compound	symmetry	system	method	remark	result
NbSn2	I4/mmm, No. 139	(100) facet, 7.3-Å-thick slab	HSEsol	-	electronic DOS in a window of about ±0.2 eV centered on the Fermi energy 0.420 states/eV per atom
BaCaSb	P4/nmm	(100) surface, 9.9 Å film	LDA	-	electronic DOS in a window of about ±0.2 eV centered on the Fermi energy 1.186 states/eV per atom
CuPd3Zn	Cmcm, No. 63	(001) facet, 8.1-Å-thick slab	r2SCAN	-	electronic DOS in a window of about ±0.2 eV centered on the Fermi energy 0.389 states/eV per atom
Co2NiSi3	P-3m1	(11-20) surface, 7.8 Å film	r2SCAN	-	electronic DOS in a window of about ±0.2 eV centered on the Fermi energy 0.628 states/eV per atom
Ag4Al5	P-1, No. 2	(001) facet, 13.5-Å-thick slab	PBEsol	doubtful	electronic DOS in a window of about ±0.2 eV centered on the Fermi energy 0.308 states/eV per atom
Ag2MgPt5	I4/mmm, No. 139	(100) facet, 9.8-Å-thick slab	r2SCAN	-	electronic DOS in a window of about ±0.2 eV centered on the Fermi energy 0.678 states/eV per atom
NiPRh	P4/nmm, No. 129	-	HSE06	-	electronic DOS in a window of about ±0.2 eV centered on the Fermi energy 0.088 states/eV per atom
YPd2Ge2	I4/mmm	(100) surface, 4.2 Å film	r²SCAN+SOC	doubtful	electronic DOS in a window of about ±0.2 eV centered on the Fermi energy 0.611 states/eV per atom
ZrSnS2Te2	Pm	sheet, 3 layers	rVV10	-	electronic DOS in a window of about ±0.2 eV centered on the Fermi energy 0.296 states/eV per atom
La4RhPd	P4/mcc	(101) surface, 7.1 Å film	HSEsol	-	electronic DOS in a window of about ±0.2 eV centered on the Fermi energy 0.941 states/eV per atom
AgCu2Al	Pmmn	(001) surface, 14.0 Å film	PBEsol	-	electronic DOS in a window of about ±0.2 eV centered on the Fermi energy 0.287 states/eV per atom
In5La4Y	P4/mmm, No. 123	(101) facet, 11.2-Å-thick slab	rev-vdW-DF2	-	electronic DOS in a window of about ±0.2 eV centered on the Fermi energy 1.067 states/eV per atom
TaVRuAl	F-43m	(110) surface, 8.7 Å film	v2-sregTM	-	electronic DOS in a window of about ±0.2 eV centered on the Fermi energy 0.671 states/eV per atom; spin polarisation of the electronic states near the Fermi level 31.63 %; largest local magnetic moment (spin contribution) 2.033 μB
AlCo2Ru	Fm-3m, No. 225	-	PBEsol+SOC	-	electronic DOS in a window of about ±0.2 eV centered on the Fermi energy 0.818 states/eV per atom; largest local magnetic moment (spin contribution) 1.451 μB; largest absolute orbital contribution to an atom's magnetic moment 0.054 μB
C3Hf2Zr	I4/mmm, No. 139	(110) facet, 9.3-Å-thick slab	r2SCAN	-	electronic DOS in a window of about ±0.2 eV centered on the Fermi energy 0.142 states/eV per atom
CoMoNb2	Fm-3m, No. 225	(110) facet, 4.4-Å-thick slab	optPBE-vdW	-	electronic DOS in a window of about ±0.2 eV centered on the Fermi energy 1.631 states/eV per atom; spin polarisation of the electronic states near the Fermi level 4.15 %; largest local magnetic moment (spin contribution) 0.108 μB
AlGa2Ni4Y	R-3m, No. 166	(11-20) facet, 6.0-Å-thick slab	HISS	-	electronic DOS in a window of about ±0.2 eV centered on the Fermi energy 0.409 states/eV per atom
AlCu2	-	film, in (001) orientation,, approximately 11 Å thick, with Ag on the outermost Al sites	LDA (VWN)	-	electronic DOS in a window of about ±0.2 eV centered on the Fermi energy 0.322 states/eV per atom
AuCu3-type Pt3Tm	-	(111) facet, 4.7-Å-thick slab	PBEsol	doubtful	electronic DOS in a window of about ±0.2 eV centered on the Fermi energy 3.058 states/eV per atom
Al2LaY4	R-3m, No. 166	-	HISS	-	electronic DOS in a window of about ±0.2 eV centered on the Fermi energy 0.645 states/eV per atom
Cu2NiZn3	P-3m1, No. 164	(10-10) facet, 7.1-Å-thick slab	BEEF-vdW	-	electronic DOS in a window of about ±0.2 eV centered on the Fermi energy 0.409 states/eV per atom
Al3Pt2Rh	P4/mmm, No. 123	(110) facet, 4.1-Å-thick slab	HSE06	-	electronic DOS in a window of about ±0.2 eV centered on the Fermi energy 0.424 states/eV per atom
Co2Ge	Pnma, No. 62	(100) facet, 9.9-Å-thick slab	r2SCAN	-	electronic DOS in a window of about ±0.2 eV centered on the Fermi energy 0.531 states/eV per atom; spin polarisation of the electronic states near the Fermi level -55.62 %; largest local magnetic moment (spin contribution) 1.980 μB
InTi5	Amm2, No. 38	(010) facet, 7.3-Å-thick slab	HSE06	-	electronic DOS in a window of about ±0.2 eV centered on the Fermi energy 0.666 states/eV per atom